* orthorhombic Ba4 Se1 Te3 [Cmmm, #65], substitutional Sb on the Se site (Sb_{Se}), 1-in-4 replacement: PBEsol+SOC (remark: doubtful: the moment doesn't fit the electron count, so bands are partly filled on this k-mesh) cell spin magnetic moment 0.780 μB, largest local magnetic moment (spin contribution) 0.174 μB, magnitude of the largest atomic orbital magnetic moment 0.082 μB
* orthorhombic Os1 Si2 [Cmce, #64], substitutional Mn on the Os site (Mn_{Os}) (site 2 of 2), 1-in-8 replacement: DFT-r2SCAN cell spin magnetic moment 1 μB, largest local magnetic moment (spin contribution) 1.410 μB
* orthorhombic Cu₂ZnSiSe₄, substitutional Fe on the Cu site (Fe_{Cu}), 1-in-8 replacement: DFT-r2SCAN cell spin magnetic moment 3 μB, largest local magnetic moment (spin contribution) 2.773 μB
* rhombohedral C2 Cr2 N3 Ti3 [R3̄m, #166], neutral Cr-site vacancy (V_{Cr}), 40-atom host supercell: HSEsol cell spin magnetic moment 18.22 μB, largest local magnetic moment (spin contribution) 2.536 μB
* hexagonal Ag1 Al2 Au1 O4 [P6̄m2, #187], substitutional Cd on the Al site (Cd_{Al}), 1-in-8 replacement: DFT-PBEsol (remark: doubtful) cell spin magnetic moment 0.289 μB, largest local magnetic moment (spin contribution) 0.042 μB
* triclinic Cu1 In1 S5 Zn3 [P1, #1], substitutional Cl on the S site (Cl_{S}) (site 2 of 10), x_Cl = 5%: DFT-r2SCAN cell spin magnetic moment 1 μB, largest local magnetic moment (spin contribution) 0.237 μB
* orpiment (As₂S₃) [P2₁/c, #14], substitutional Sb on the S site (Sb_{S}) (site 1 of 3), 1-in-24 replacement: PBEsol+D3(BJ)+SOC cell spin magnetic moment 0.996 μB, largest local magnetic moment (spin contribution) 0.259 μB, magnitude of the largest atomic orbital magnetic moment 0.018 μB
* rhombohedral Ga1 In1 O4 Zn1 [R3m, #160], substitutional Nb on the In site (Nb_{In}), 1-in-4 replacement: DFT-PBEsol (remark: doubtful: the moment doesn't fit the electron count, so bands are partly filled on this k-mesh) cell spin magnetic moment 1.215 μB, largest local magnetic moment (spin contribution) 0.603 μB
* CsAuZnSe2 [C2/m], neutral Cs vacancy, 30-atom cell: DFT-HSE06 (remark: doubtful) cell spin magnetic moment 0.000 μB, largest local magnetic moment (spin contribution) 0.000 μB
* orthorhombic LaGaO3 [Pnma], Se substituting for Ga, 1 in 8: DFT-PBEsol cell spin magnetic moment 1 μB, largest local magnetic moment (spin contribution) 0.292 μB
* orthorhombic H₂NiC₂N₄ [Pnnm, #58], substitutional Sb on the Ni site (Sb_{Ni}), 1-in-4 replacement: optB88-vdW cell spin magnetic moment 4.999 μB, largest local magnetic moment (spin contribution) 1.376 μB
* tetragonal Co1 O2 Rb5 Te1 [P4/mmm, #123], substitutional Ba on the Rb site (Ba_{Rb}) (10-fold site), 1-in-20 replacement: DFT-r2SCAN (remark: doubtful: the moment doesn't fit the electron count, so bands are partly filled on this k-mesh) cell spin magnetic moment 8.5 μB, largest local magnetic moment (spin contribution) 1.786 μB
* monoclinic Mg2 Se2 Te3 Zn3 [Cm, #8], substitutional In on the Zn site (In_{Zn}) (site 1 of 3), 1-in-9 replacement: DFT-PBEsol (remark: doubtful: the moment doesn't fit the electron count, so bands are partly filled on this k-mesh) cell spin magnetic moment 0.692 μB, largest local magnetic moment (spin contribution) 0.139 μB
* orthorhombic Ba2 Mn1 S3 [Pnma, #62], substitutional Al on the Mn site (Al_{Mn}), x_Al = 25%: optB86b-vdW+U (remark: not the ground state; doubtful: the moment doesn't fit the electron count, so bands are partly filled on this k-mesh) cell spin magnetic moment 14.54 μB, largest local magnetic moment (spin contribution) 4.454 μB
* MgCu2SiS4 [Pmn21], Ir substituting for Mg, 1 in 4: DFT-r2SCAN cell spin magnetic moment 1 μB, largest local magnetic moment (spin contribution) 0.520 μB
* hexagonal YInO₃ [P6₃cm, #185], substitutional vanadium on the In site, 1-in-6 replacement: DFT-r2SCAN cell spin magnetic moment 2 μB, largest local magnetic moment (spin contribution) 1.610 μB
* monoclinic LaVO₄, substitutional Cd on the vanadium site (Cd_{V}), 1-in-4 replacement: r2SCAN+D3(BJ)-ATM cell spin magnetic moment 3 μB, largest local magnetic moment (spin contribution) 1.015 μB
* hexagonal Ge1 Si1 [P6₃mc, #186], substitutional Mn on the Si site (Mn_{Si}) (site 1 of 3), 1-in-18 replacement: PBEsol+SOC (remark: doubtful: the moment doesn't fit the electron count, so bands are partly filled on this k-mesh) cell spin magnetic moment 3.475 μB, largest local magnetic moment (spin contribution) 3.365 μB, magnitude of the largest atomic orbital magnetic moment 0.018 μB
* CaV2O5 [P21/m], Lu substituting for Ca, 1 in 4: DFT-r2SCAN (remark: doubtful) cell spin magnetic moment 0.003 μB, largest local magnetic moment (spin contribution) 0.967 μB
* cubic Fe1 Ga12 Y4 [Im3̄m, #229], neutral Y interstitial (Yᵢ), 34-atom host supercell: GAM (remark: doubtful) cell spin magnetic moment 2.433 μB
* hexagonal C1 K1 O5 Pu1 [P6₃/mmc, #194], neutral O-site vacancy (V_{O}) (1-fold site), 48-atom host supercell: vdW-DF2 (remark: doubtful: the moment doesn't fit the electron count, so bands are partly filled on this k-mesh) cell spin magnetic moment 10.53 μB, largest local magnetic moment (spin contribution) 4.610 μB
* orthorhombic Cd3 Se3 Te1 Zn1 [Pmm2, #25], neutral Cd-site vacancy (V_{Cd}) (site 3 of 3), 32-atom host supercell: DFT (LDA) (remark: doubtful) cell spin magnetic moment 0.329 μB, largest local magnetic moment (spin contribution) 0.048 μB
* Mg8PSe7 [Cm], far pair: PBEsol+D3(BJ) cell spin magnetic moment 2 μB, largest local magnetic moment (spin contribution) 0.298 μB
* GaAl2As3 [Pm], neutral As vacancy (site 1 of 6), 24-atom cell: DFT-r2SCAN (remark: doubtful) cell spin magnetic moment 0.258 μB, largest local magnetic moment (spin contribution) 0.038 μB
* triclinic Al1 As2 In2 P1 [P1, #1], neutral As interstitial (Asᵢ), 24-atom host supercell: HSE12s (remark: doubtful) cell spin magnetic moment 0.000 μB, largest local magnetic moment (spin contribution) 0.000 μB
* paraelectric BaAl₂O₄, substitutional Fe on the Al site (Fe_{Al}), x_Fe = 25%: r2SCAN+SOC cell spin magnetic moment 4.999 μB, largest local magnetic moment (spin contribution) 3.993 μB, magnitude of the largest atomic orbital magnetic moment 0.012 μB
* rhombohedral As5 In8 P3 [R3m, #160], neutral In-site vacancy (V_{In}) (site 3 of 8), 48-atom host supercell: DFT-r2SCAN (remark: doubtful: the moment doesn't fit the electron count, so bands are partly filled on this k-mesh) cell spin magnetic moment 2.187 μB, largest local magnetic moment (spin contribution) 0.412 μB
* Li2ReO3 [R-3c], neutral Li-on-Re antisite, 48-atom cell: HSE12 (remark: doubtful: the run may have ended in a false, metastable or unconverged electronic or spin state) cell spin magnetic moment 10 μB
* orthorhombic Co1 Ge1 Te1 [Pbca, #61], neutral antisite Te on the Ge sublattice (Te_{Ge}), 24-atom host supercell: DFT-PBEsol (remark: doubtful) cell spin magnetic moment 0.373 μB, largest local magnetic moment (spin contribution) 0.094 μB
* gamma-Mg₂GeO₄, substitutional H on the O site (H_{O}), 1-in-32 replacement: TASK cell spin magnetic moment 0.999 μB, largest local magnetic moment (spin contribution) 0.389 μB
* orthorhombic Cd6 Hg2 P1 S7 [Cmm2, #35], middle pair: DFT-r2SCAN (remark: doubtful: the moment doesn't fit the electron count, so bands are partly filled on this k-mesh) cell spin magnetic moment 0.741 μB, largest local magnetic moment (spin contribution) 0.163 μB
* hexagonal Ge3 Mg2 O8 [P6₃mc, #186], substitutional Cu on the Mg site (Cu_{Mg}) (4-fold site), 1-in-4 replacement: r2SCAN+D3(BJ)-ATM cell spin magnetic moment 1 μB, largest local magnetic moment (spin contribution) 0.649 μB